Computed values

Q: What does HSE06 on r2SCAN geometries give for an ordered alloy formed by replacing 1 out of every 8 P atoms with Bi in InP (space group #216) (In8P7Bi (F-43m), uncharged cell, stretched in the [111] direction with all other strains free to relax) (remark: not checked against measurements; a rough estimate, from a coarse k-mesh; earlier instabilities weren't tested)?
A: The ideal tensile strength estimated at the r2SCAN peak strain is 10.7 GPa.

Q: What does RPBE//rev-vdW-DF2 give for the reaction SiH3N(CH3)2* → N(CH3)2* + SiH3* on Ru/Si-terminated CsCl-type RuSi(110) precovered with 12.3 O per nm² (0.97 nm² of surface per periodic cell) (remark: the surface itself rearranges; the layer rearranges into a lower form than its reference; an adsorbed state may be short-lived; it may split as it lands; counts from the reactant's rearranged layer; the top may be too high, as its layer is in a higher form than the reactant's; the search may have missed a lower arrangement of the layer; may include a further rebuilding of the surface; the reactant is unbound in this method, so this means little)?
A: The energy barrier for the surface reaction from the adsorbed initial state is 2.68 eV.

Q: What does LAK with a full core hole on r2SCAN geometries give for an O atom (neighbours Ga at 1.82 Å (which has 4 O), Ga at 1.97 Å (5 O), In at 2.19 Å (5 O)) in amorphous oxide of In and Ga in the atomic ratio 1:5 (pristine, quenched model 4, 1 eV broadening, energies calibrated against the measured ZnO peak) (remark: not checked against measurements; a learned potential made the glass)?
A: The cross section at the 1st of 4 maxima in the O K-edge NEXAFS spectrum is 0.83 Mb, the O K-edge XAS peak cross-section (peak 2 of 4) is 1.10 Mb, the O K-edge NEXAFS cross section at the 3rd of 4 maxima is 0.69 Mb and the oxygen K-edge X-ray absorption cross section at peak 4 of 4 is 0.37 Mb.

Task: estimate the DD-r2SCAN result for the aluminum self-interstitial in alpha-Al2O3 (space group #167) (net magnetization 0 μB (q = +1), 1 μB (q = 0), metastable geometry for q = +1) (remark: a lower electronic state was found; such values missed their lab check).
Answer: vertical photoionisation energy for electron release from charge state 0 4.65 eV and classical (Franck-Condon) emission energy for radiative hole capture at charge 0 5.50 eV

Q: What does r2SCAN+rVV10 give for monoclinic (P21/c) HfO2 with Sr on 3.12% of the cation sites and Ta on 6.25% of the cation sites (stress-free, one quasi-random Hf29Ta2SrO64 cell)?
A: The εr^S (static, mean) is 18.1, the smallest principal value of εr^S (static) is 14.6, the intermediate principal static dielectric constant (strain-clamped) is 19.0 and the largest eigenvalue of the static dielectric tensor at fixed strain is 20.6.

Q: What does DFT (r2SCAN) give for an excess La atom in non-crystalline Zr2Al2O7 (charge state +3, averaged over cells) (remark: a learned potential made the glass)?
A: The Bader charge of La at the start of migration is 2.20 e, the total spin moment at the initial state (IS) of the hop is 0.0 μ_B, the first-neighbor distance of La at the starting point of the migration path is 2.33 Å and the glass strain energy at the initial minimum of the migration path is 4.56 eV.

Q: What does r2SCAN with HSE06 band edges give for argon in an interstitial position in B-Nb2O5 (space group #15) (remark: a lower state may be missing; the carriers may be the host's own; the guest may have taken a host atom's site)?
A: The E_ZPL (electron capture, initial charge +3) is 2.42 eV, the lattice reorganization energy λ (e⁻ capture, initial q = +3) is 0.93 eV and the emission FWHM at room temperature for electron capture in charge state +3 is 0.61 eV.

Q: What does r2SCAN+rVV10 give for the previously adsorbate-free (10-10) face of GaN loaded with 9.1 HBr per square nanometer (simulation cell with a 0.99 nm² cross-section parallel to the surface) (remark: a rebuilt layer, which a real surface needn't reach)?
A: The average Bader charge, before surface modification, on surface Ga atoms that receive 1 added Br is 1.59 e, the mean Bader charge of surface Ga bonded to 1 added Br, after modification is 1.61 e, the pre-modification average Ga–N back-bond distance (bonds that remain unbroken) at surface Ga sites that bind 1 added Br is 1.891 Å and the mean interatomic distance along intact Ga–N back bonds in the modified surface, for surface Ga binding 1 added Br is 1.933 Å.